{"formula": "interstitial C at the metastable form of the coincidence interface of C54 TiSi2(001) with N-terminated wurtzite AlN(000-1)", "case": "one solute atom in 0.79 nm², cells matched 4:9 at the surfaces, in-plane twist 0.1°, AlN strains 2.5% and 1.9%, abc setting ordered shortest to longest", "xc": "r²SCAN", "remark": "not checked against measurements; an idealized interface, with no sites tried inside the AlN; the clean interface may be only metastable; the fracture surfaces are metastable; may not be fully relaxed; the conductor would break within itself first; includes a transfer of charge that parted faces wouldn't have", "E_seg^FS, interstitial solute from bulk TiSi2 to the AlN fracture surface (negative = bound) [eV]": -2.92}
{"formula": "interstitial B atom at the TiN(111)/C54-TiSi2(001) coincidence interface with Ti termination on the TiN side", "case": "one solute atom in 1.38 nm², cells matched 7:19 at the surfaces, in-plane twist 4.2°, TiN strains -3.1% and -3.6%, abc setting ordered shortest to longest", "xc": "r²SCAN", "remark": "not checked against measurements; an idealized interface, with no sites tried inside the TiN; may not be fully relaxed; the host has moments that may be an artifact; the interface was relaxed in a higher electronic state; the conductor would break within itself first", "E_seg^FS, interstitial solute from bulk TiSi2 to the TiN fracture surface (negative = bound) [eV]": 0.10}
{"formula": "interstitial O at the coincidence interface of C54 TiSi2(001) with two sheets of graphene", "case": "one solute atom per 0.59 nm², matched at 1:4 surface cells, rotated by 0.1°, graphene strained by -2.8% and -3.4%, with a the shortest axis and c the longest", "xc": "r2SCAN+rVV10", "remark": "not checked against measurements; an idealized interface, with no sites tried inside the graphene", "free-surface segregation energy from an interstitial site in bulk TiSi2 (negative if bound) (solute on the graphene fracture surface) [eV]": 2.20}